| crystal | system | method | result |
|---|---|---|---|
| pre-reactive complex for the protonolysis reaction ScBr3 + PH3 → Sc(PH2)Br2 + HBr in the gas phase | singlet | ωB97X-D3(BJ) | d(H–Br) for the bond formed by the reaction 4.03 angstrom; MBO of the H–Br bond that forms in the reaction 0.00 |
| gas-phase TS for protolytic formation of W(OH)4Br from W(OH)3Br2 and H2O with release of HBr | doublet path, step 1 of 2 | ωB97X-D3(BJ) | d(H–Br) for the bond formed by the reaction 1.98 angstrom; MBO of the H–Br bond that forms in the reaction 0.32 |
| pre-reactive complex for the protonolysis reaction BBr(OH)2 + H2O → B(OH)3 + HBr in the gas phase | singlet | ωB97X-D3(BJ) | d(H–Br) for the bond formed by the reaction 2.69 angstrom; MBO of the H–Br bond that forms in the reaction 0.04 |
| gas-phase TS for protolytic formation of BBr2OCH2CH3 from BBr3 and CH3CH2OH with release of HBr | singlet path | ωB97X-D3(BJ) | r(H–Br) for the bond being formed 1.73 angstrom; forming-bond H-Br Mayer BO 0.51 |